DFT results

Formula; Symmetry; System; Method; Remark; Result
amorphous mixed oxide of indium, gallium and zinc in the atomic proportions 1:3:6; -; "O atom (of a hydroxyl; neighbours Zn at 1.96 Å (which has 4 O), In at 2.03 Å (4 O); H at 0.993 Å; 0.99 Å from the defect) at interstitial H (charge +1; as a hydroxyl; nearest metals Zn at 2.5 Å, Ga at 2.7 Å, In at 2.8 Å, Zn at 3.0 Å and Zn at 3.1 Å), 1 eV broadening, energy scale calibrated to ZnO's measured peak"; LAK with a full core hole on r²SCAN geometries; "such values missed their lab check; a learned potential made the glass"; "O K-edge absorption onset at a cross section of 0.25 Mb 533.05 eV; normalized first moment of the O K-edge XAS spectrum over 528–548 eV 539.69 eV; location of the 1st of 2 maxima in the O K-edge absorption cross-section 538.8 eV; O K-edge NEXAFS peak energy (2nd peak out of 2) 544.7 eV"
single Zr adatom on monolayer h-BN; -; -; transition-state theory on PBEsol with r²SCAN+rVV10's prefactor; "the same calculation in r2SCAN+rVV10 missed its lab check on barriers; a closer site of lower spin may have been missed"; "hopping rate per path in the easiest direction at 25 °C 5.5e+06 s⁻¹; hopping rate per path in the easiest direction at 100 °C 7.8e+07 s⁻¹; hopping rate per path in the easiest direction at 250 °C 1.6e+09 s⁻¹; hopping rate per path in the easiest direction at 400 °C 8.5e+09 s⁻¹"
excess Pd atom in non-crystalline Ru70Ta30; -; relaxed from the largest voids, mean over sites; RPBE on r²SCAN geometries; "not checked against measurements; a learned potential made the glass"; solution energy referenced to bulk Pd 0.20 eV
bare amorphous Al2O3; -; "C atom (in C2H6In; bonded to 3 H and In; one of 2 alike) of reacted InMe3 (split into C2H6In (on O) and CH3 (on Al)), coverage 0.90 per nm²"; PBEsol ΔSCF on r²SCAN+rVV10 geometries; "its lab check passed, but had no case like this; one small patch, and a learned potential made the glass; other products may be lower"; C 1s binding energy (referenced to the vacuum level of the adsorbate-free surface, calibrated to one measured line) 289.44 eV
indium phosphide; -; P_In–C_P pair, charge 0, spin 1/2, about Cs symmetry, nucleus: P with 4 In at 2.56 to 2.57 Å, 4.33 Å from the atom with the most spin; PBEsol on HSE06 geometries; -; spin density integrated over the atom's Voronoi cell 0.028 electrons
monoclinic InAl7N8; Cm, No. 8; K_i center, an ordered alloy; DFT (r2SCAN); a lower state may be missing; "unpaired electron number in the q = +1 state 0.0; unpaired electron number in the q = 0 state 1"
monoclinic zirconia; -; F_O–Ca_Zr pair, charge 0, spin 1/2, on the O site with 3 Zr at a mean 2.09 Å, about C1 symmetry, nucleus: Zr with 7 O at 1.99 to 2.35 Å, 2.14 Å from the atom with the most spin; PBEsol on HSE06 geometries; this charge is never the stable one; "quadrupole interaction constant eQV_zz/h for zirconium-91 -40.1 MHz; spin density integrated over the atom's Voronoi cell -0.009 electrons"
Ti-doped m-HfO2 (P21/c), 6.25 cat% Ti; -; clamped to the polar phase's (001) plane at 0% biaxial strain, in its own lowest orientation, one quasi-random Hf30Ti2O64 cell; DFT (r2SCAN); not checked against measurements; energy relative to the polar orthorhombic Pca2_1 film -55.3 meV per formula unit
rutile germanium dioxide; -; N_O–Ga_Ge pair, charge +4, C1 symmetry, local vibrational mode: the 2nd highest of 2 found about its light atoms, mainly a stretch of O-N; PBEsol at r²SCAN's lattice; its lab check passed, but had no case like this; harmonic wavenumber ν̃ 1166 cm⁻¹
tetragonal rutile tin dioxide; -; Fe_Sn center, charge -1, 5 unpaired electrons, no free-carrier scattering, 1e20 defects/cm³, 300 K, relaxation-time approximation; PBEsol (partly with r²SCAN force constants) + T-matrix and Boltzmann transport; "the same calculation in r2SCAN missed its lab check on dopants that give free carriers; the defect's scattering is probably a little low; leaves out scattering by the defect's spin or reorientation"; "ν at 50% cumulative κ_L 2.9 THz; phonon mean free path at 50% cumulative thermal conductivity 62 nm"
subsurface F interstitial in IrAl(110) (Al/Ir termination); -; the most weakly bound atom of an adsorbed layer of 5.9 F atoms/nm² (3 per cell), with the others left on the surface, most stable site up to 2.15 Å deep; r²SCAN+rVV10 on rescaled rev-vdW-DF2 geometries; "the same calculation in rev-vdW-DF2 missed its lab check on pure metals; a whole plane shifted sideways, so it may depend on the slab's size"; energy relative to adsorbed F 5.20 eV
amorphous InGaZnO4 of low density (4.75 g/cm³); -; "O atom (bonded to 2 In, 1 Ga and 1 Zn; 2.93 Å from the defect) at an O vacancy with one H 3.0 Å away (charge -1; as H on metal; the missing O was bonded to 2 In and 1 Zn; the metals nearest to the vacant site are In at 1.4 Å, In at 2.4 Å, Zn at 2.6 Å, Ga at 3.1 Å and In at 3.7 Å)"; HSE06 on r²SCAN geometries; "such values missed their lab check; a learned potential made the glass; metals trap two of the electrons, and in HSE06 such forms are almost never as stable as charge +1"; nuclear quadrupole coupling constant C_Q of ¹⁷O 3.44 MHz